DFT results

## Ni₂AgSn (Ama2)
SevenNet-l3i5 (machine-learned potential) results
lowest zone-center optical phonon frequency (negative if imaginary): 44.46 cm-1

## HgCdSTe (R3m), biaxially strained by -2% in the (0001) plane
Stillinger-Weber (force field) results
lowest zone-center optical phonon frequency (negative if imaginary): 55.81 cm-1

## Pb₂HgSnSe₂S₂ (Pm)
PET-MAD-S 1.6 (machine-learned potential) results
lowest zone-center optical phonon frequency (negative if imaginary): -64.31 cm-1

## IrCo6Ti5 (Cmmm)
PBEsol results
lowest zone-center optical phonon frequency (negative if imaginary): 12.81 cm-1

## Nb5VCoAg (Pmm2)
PET-OMat-S (machine-learned potential) results
lowest zone-center optical phonon frequency (negative if imaginary): 83.92 cm-1

## Zr₃CrSe₆ (R-3)
PET-OMat-S (machine-learned potential) results
lowest zone-center optical phonon frequency (negative if imaginary): 107.2 cm-1

## C₁₄H₁₆Ag₂N₆O₈ (P-1), under 2 GPa pressure
HSE06+D3(BJ) results
lowest zone-center optical phonon frequency (negative if imaginary): 41.44 cm-1

## Sc4AsTe4 (I4/m)
MACE-MPA-0 (machine-learned potential) results
lowest zone-center optical phonon frequency (negative if imaginary): 60.33 cm-1